{"compound": "FrCdP (100) surface", "space_group": "P4/nmm", "system": "6.7 Å film", "method": "HSEsol+SOC", "ionization energy [eV]": 3.50}
{"compound": "Hf2Nb16C15", "space_group": "P1", "system": "close pair", "method": "DFT-r2SCAN", "minimum distance between the two hafnium atoms [Å]": 3.133}
{"compound": "La5Sn2Ge (010) surface", "space_group": "Pbam", "system": "19.0 Å film", "method": "r2SCAN+rVV10", "remark": "doubtful: it includes the strain energy of another functional's geometry", "surface formation energy [J/m^2]": 1.06}
{"compound": "Cd4ZnS4Te", "space_group": "Cm", "system": "neutral Cd-site vacancy (V_Cd) (site 1 of 4), 30-atom cell, from the pure elements", "method": "PET-OMAD-S+D3(BJ) (machine-learned potential)", "defect formation enthalpy ΔHf [eV]": 2.52}
{"compound": "Ga3Al4P6As", "space_group": "R3m", "system": "neutral Ga-on-Al antisite (site 3 of 4), 56-atom cell, from the pure elements", "method": "vdW-DF-C09", "remark": "doubtful: it includes the strain energy of another functional's geometry", "defect formation enthalpy ΔHf [eV]": 0.46}
{"compound": "ordered Mg0.625Cd0.375S", "space_group": "P-4", "system": "neutral Mg self-interstitial (Mg_i), 32-atom cell", "method": "MVS", "theoretical width of the largest electronic gap close to EF [eV]": 2.238, "theoretical E_gap (HOMO-LUMO) [eV]": 0.641}
{"compound": "Ba3Sr", "space_group": "Cmcm", "system": "(001) surface, 3.4 Å film", "method": "DFT-r2SCAN", "density of states within about 0.2 eV of the Fermi energy [states/eV per atom]": 2.680}
{"compound": "Cd2ZnSeTe2 (100) surface", "space_group": "Cmc2_1", "system": "13.2 Å film", "method": "r2SCAN+D3(BJ)-ATM", "surface formation energy [J/m^2]": 0.36}
{"compound": "Ag10CuAu3", "space_group": "Pm", "method": "DFT-PBEsol", "mean atomic volume [A^3/atom]": 16.4}
{"compound": "Ca3Ga4Si2", "system": "slab model of the (110) surface, about 8 Å thick (on the ordered crystal's own axes), with Y for the outermost Ca", "method": "DFT-PBEsol", "mean nearest-neighbor separation [Å]": 2.631, "geometric thickness (center to center of the outermost atoms) [Å]": 6.678, "nearest-neighbour distance from a substitution site to the rest of the slab [Å]": 2.909}
{"compound": "MgTaN2", "space_group": "I4_1/amd", "method": "rev-vdW-DF2", "density of states within about 0.2 eV of the Fermi energy [states/eV per atom]": 0.214}
{"compound": "Hf5ZrVN7", "space_group": "R3m", "system": "N-site C (C_N) (site 5 of 7), 14.3% C", "method": "DFT-PBEsol", "remark": "not the ground state; doubtful", "a [Å]": 3.173, "unit-cell parameter c [Å]": 53.81, "average distance from the dopant site to its 6 nearest neighbors [Å]": 2.265, "volume change per atom [%]": 1.116}
{"compound": "La5AgS8", "space_group": "I-4", "system": "neutral S-site vacancy (V_S) (site 1 of 2), 28-atom cell, from the pure elements", "method": "DFT-PBEsol", "defect formation enthalpy ΔHf [eV]": 2.85}
{"compound": "Ru3Rh", "space_group": "P-6m2", "system": "Ag substituting for Ru (site 3 of 5), 2.78% Ag", "method": "DFT-HSE06", "density of states within about 0.4 eV of the Fermi energy [states/eV per atom]": 0.709}
{"compound": "Fe3Si (0001) surface", "space_group": "P6_3/mmc", "system": "4.1 Å film", "method": "rVV10", "magnetization M [μB per atom]": 1.52}
{"compound": "MgLa3Al2", "space_group": "P4/mmm", "system": "Al-site Ni (Ni_Al), 1 in 8", "method": "MACE-MPA-0 (machine-learned potential)", "substitution energy [eV]": 0.44}
{"compound": "AcFBrI", "space_group": "R3m", "method": "HSEsol", "theoretical lowest direct band-gap energy E_dir [eV]": 4.499}
{"compound": "ordered GaSe0.625S0.375", "space_group": "P3m1", "system": "neutral Se-site vacancy (V_Se) (site 4 of 5), 48-atom cell, from the pure elements", "method": "DFT (LDA)", "remark": "doubtful: it includes the strain energy of another functional's geometry", "defect formation enthalpy ΔHf [eV]": 2.72}
{"compound": "TaCoAl5", "space_group": "P4/mmm", "system": "Co-site Cu (Cu_Co), 1 in 4", "method": "DFT-r2SCAN", "substitution energy [eV]": 1.18}
{"compound": "Ni3Ge2 (0001) surface", "space_group": "R-3m", "system": "18.3 Å film", "method": "DFT-r2SCAN", "density of states within about 0.2 eV of the Fermi energy [states/eV per atom]": 0.574}
{"compound": "Sr3In2P4", "space_group": "Pnnm", "system": "(001) surface, 4.3 Å film", "method": "DFT-r2SCAN", "ionization energy [eV]": 3.88}
{"compound": "TaW2Mo (110) surface", "space_group": "P4mm", "system": "6.7 Å film", "method": "DFT-r2SCAN", "E_vac − EF [eV]": 4.79}
{"compound": "Ti3AuC", "space_group": "Cmcm", "method": "DFT-HSE06", "density of states within about 0.4 eV of the Fermi energy [states/eV per atom]": 0.480}
{"compound": "cubic pyrochlore Ca2Ta2O7", "method": "DSH", "theoretical width of the largest electronic gap close to EF [eV]": 4.816, "theoretical E_gap (HOMO-LUMO) [eV]": 4.816}
{"compound": "Ti4GaS8 (001) surface", "space_group": "F-43m", "system": "4.9 Å film", "method": "DFT (LDA)", "remark": "doubtful: it includes the strain energy of another functional's geometry", "surface formation energy [J/m^2]": 0.59}
{"compound": "ScPtPdZn", "space_group": "I-4m2", "method": "PBEsol+DMFT", "largest paramagnetic-state d-shell local moment at long times [μ_B]": 0.016, "maximum equal-time d-shell moment [μ_B]": 0.702, "m*/m_band": 1.005}
{"compound": "U2Pt2In (100) surface", "space_group": "P4_2/mnm", "system": "7.4 Å film", "method": "DFT-PBEsol", "remark": "doubtful", "density of states within about 0.2 eV of the Fermi energy [states/eV per atom]": 2.227, "DOS spin polarization near EF [%]": 36.48, "highest spin moment of any atom [μ_B]": 1.945}
{"compound": "NaBa2Ta3O9", "space_group": "P-3m1", "method": "DFT-HSE06", "density of states within about 0.4 eV of the Fermi energy [states/eV per atom]": 0.171}
{"compound": "CuNiIrS4", "space_group": "Imma", "system": "Ni-site Co (Co_Ni), 1 in 4", "method": "vdW-DF", "density of states within about 0.4 eV of the Fermi energy [states/eV per atom]": 0.585}
{"compound": "Au2Cu2Sn", "space_group": "I4mm", "system": "Au-site Pt (Pt_Au) (10-fold site), 1 in 10", "method": "PET-MAD-S 1.6 (machine-learned potential)", "substitution energy [eV]": -0.50}
{"compound": "Na2LaYSe4", "space_group": "P2/m", "system": "Br substituting for Se (next to 1 La, 3 Na and 2 Y), 1 in 16", "method": "DFT-HSE06", "remark": "doubtful", "total magnetic moment per cell [μ_B]": 0.000, "highest spin moment of any atom [μ_B]": 0.000}
{"compound": "Nb3Rh", "space_group": "Pm-3n", "method": "r2SCAN+rVV10", "density of states within about 0.4 eV of the Fermi energy [states/eV per atom]": 0.813}